Computed values

SiGe (Pmma, No. 51)
functional: LAK
ΔHf: 0.03 eV/atom

MoP (P-6m2)
functional: WC
ΔHf: -0.75 eV/atom

layered LiRhO₂
functional: r2SCAN
ΔHf: -1.47 eV/atom

Rb₂PtC₂ (P-3m1, No. 164)
functional: AM05
ΔHf: 0.00 eV/atom

NiCuAl₂ (P4/mmm, No. 123)
functional: PET-OMat-S (machine-learned potential)
ΔHf: -0.44 eV/atom

NbMoCN (P3m1, No. 156)
functional: AM05
ΔHf: -0.61 eV/atom

Ta₂NbN₃ (P-62m, No. 189)
functional: MACE-MPA-0 (machine-learned potential)
ΔHf: -1.02 eV/atom

Li₂PdH₂ (I4/mmm, No. 139)
functional: r2SCAN
ΔHf: -0.47 eV/atom

TaCuNiAl (P4mm, No. 99)
functional: PBE
remark: doubtful: it includes the strain energy of another functional's geometry
ΔHf: -0.25 eV/atom

InAl₂N₃ (P3m1, No. 156)
functional: PBEsol
ΔHf: -0.91 eV/atom

HfVMoC₂ (R3m, No. 160)
functional: PBEsol
ΔHf: -0.51 eV/atom

TaWTi₂ (Fm-3m, No. 225)
functional: LDA
remark: doubtful: it includes the strain energy of another functional's geometry
ΔHf: 0.08 eV/atom

GaB₂P₃ (P3m1, No. 156)
functional: PET-MAD-S 1.6 (machine-learned potential)
ΔHf: -0.28 eV/atom

TiAl₂ (I4/mmm, No. 139)
functional: PBE
ΔHf: -0.25 eV/atom

Ga₂AlPAs₂ (I-4m2, No. 119)
functional: PET-OMat-S (machine-learned potential)
ΔHf: -0.40 eV/atom

TiWGe (R3m, No. 160)
functional: MACE-MPA-0 (machine-learned potential)
remark: doubtful: it relaxed to a cell whose proportions differ from the given one's by over 8%
ΔHf: 0.01 eV/atom